DFT results

| compound | symmetry | theory | remark | result |
|---|---|---|---|---|
| Rb2Ga2O(OH)6 | #41 | r²SCAN shifted to the HSE06 gap | - | real part of the refractive index for E ∥ a at 589 nm 1.57; real part of the refractive index for E ∥ b at 589 nm 1.58; c-axis refractive index at 589 nm 1.57 |
| Sc3Ga4Al2 | #12 | r2SCAN | - | real part of the dielectric function at 633 nm 1.2; ε_2 at 633 nm 24 |
| Ni21Si2B6 | #225 | r2SCAN | - | Ni 3d partial density of states at the Fermi level per eV per Ni atom 0.62; Si 3p partial density of states at the Fermi level per eV per Si atom 0.24; B 2p partial density of states at the Fermi level per eV per B atom 0.17 |
| CaMgAg2Al2 | #164 | r2SCAN | - | Ca-site V_zz -1.16 ×10²¹ V/m²; calcium electric field gradient (EFG) asymmetry parameter 0.00; unsigned quadrupole coupling constant (QCC) of Ca 1.15 MHz; frequency of the uppermost Ca NQR line 0.245 MHz; Mg-site V_zz 0.47 ×10²¹ V/m²; magnesium electric field gradient (EFG) asymmetry parameter 0.00 |
| SrSb2B4O12 | #15 | r2SCAN | - | m_e* 0.66 mₑ |
| FeCuSb | #160 | r2SCAN | - | total spin moment (SOC included) 2.70 μB per formula unit |
| Na2H2P2O6·6H2O | C2/c | r²SCAN+rVV10 | - | elastic modulus c46 2.7 GPa |
| SrSmCuSe2S | #63 | r2SCAN | - | m_e* along a 0.35 mₑ; electron effective mass along the b axis 0.78 mₑ; m_e* along c 0.93 mₑ |
| CuPdIrS4 | #74 | r2SCAN | - | Cu–S nearest-neighbor distance 2.30 Å; Ir–S nearest-neighbor distance 2.37 Å; Pd–S nearest-neighbor distance 2.40 Å |
| LaRu2GeC | Cmcm | r2SCAN | - | elastic modulus c11 221 GPa; elastic modulus c12 114 GPa; elastic modulus c13 133 GPa; elastic modulus c22 298 GPa; elastic modulus c23 106 GPa; elastic modulus c33 254 GPa |
| HfRu2IrB | #123 | r2SCAN | - | Im ε_inter at ħω = 0.5 eV 19; Im ε_inter at ħω = 0.75 eV 18; Im ε_inter at ħω = 1 eV 20; Im ε_inter at ħω = 1.25 eV 13; Im ε_inter at ħω = 1.5 eV 10; Im ε_inter at ħω = 2 eV 14 |
| ScZrMoO6 | P42nm | r²SCAN+U | - | average net Bader charge per Sc atom 2.15 e; average net Bader charge per Zr atom 2.71 e; average net Bader charge per Mo atom 2.71 e; average net Bader charge per O atom -1.26 e |
| Ba8Sr2Ag | #12 | r2SCAN | - | logarithmic volume derivative of the magnetic moment -0.19; bulk modulus −V(∂P/∂V) 9.5 GPa |
| Sc3HfAl8 | #160 | r2SCAN | - | D(E_F) 0.39 per eV per atom |
| C14H14Cl2N2O4Zn | #15 | r²SCAN+rVV10 | - | average net Bader charge per N atom -1.23 e; average net Bader charge per H atom 0.27 e; average net Bader charge per Zn atom 1.18 e; average net Bader charge per C atom 0.27 e; average net Bader charge per O atom -1.24 e; average net Bader charge per Cl atom -0.69 e |
| C26H26N2S4 | #1 | r²SCAN+rVV10 shifted to the HSE06 gap | - | n(589 nm) at 27° from c 1.80; refractive index at 589 nm in a direction 16° from the b axis 1.95; 589 nm refractive index along an indicatrix axis inclined at 18° to a 2.12 |
| HfTi3As2 | I4mm | r2SCAN | - | reflectance at 450 nm 46 %; reflectance at 550 nm 50 %; reflectance at 633 nm 54 %; reflectance at 650 nm 55 % |
| MnFe3Al | #14 | r2SCAN | metallic, and in good metals electrons carry most of the heat | Pugh's ratio B/G 1.78; v_l 5.71 km/s; S-wave velocity V_S 3.24 km/s; mean acoustic wave velocity 3.60 km/s; Debye temp. 461 K; minimum lattice thermal conductivity 1.3 W/(m·K) |
| EuNiAs2 | Cmcm | r2SCAN | - | centroid of the occupied As 4s PDOS (E_F = 0) -11.41 eV; arsenic 4p occupation number per atom 3.5; centroid of the occupied As 4p PDOS (E_F = 0) -3.79 eV |
| C2H8N2 | P21/c | r²SCAN+rVV10 | - | E_hull 86 meV atom⁻¹; atomization energy per atom 3.85 eV per atom; ρ_calc 1.21 g/cm3 |
| Cs3TlAu6S5 | P31m | r²SCAN+rVV10 | - | average volume of cesium atoms by Bader partitioning 36.4 Å^3; average volume of thallium atoms by Bader partitioning 38.3 Å^3; average volume of gold atoms by Bader partitioning 30.4 Å^3; average volume of sulfur atoms by Bader partitioning 27.8 Å^3 |
| Dy2Ni12As7 | #174 | r2SCAN | - | Dy 5d partial density of states at the Fermi level per eV per Dy atom 0.47; Ni 3d partial density of states at the Fermi level per eV per Ni atom 0.60; As 4s partial density of states at the Fermi level per eV per As atom 0.023; As 4p partial density of states at the Fermi level per eV per As atom 0.29 |
| Ni3Sn(PO4)4 | Pm | r²SCAN+U | - | shear modulus 54.2 GPa; Young modulus 127 GPa; Poisson's ratio 0.17; ρ_calc 4.21 g/cm3; bulk modulus −V(∂P/∂V) 63.6 GPa; universal anisotropic index 0.19 |
| Ag2Cu4F9 | #15 | r2SCAN | - | net magnetization 0.2 μ_B/atom |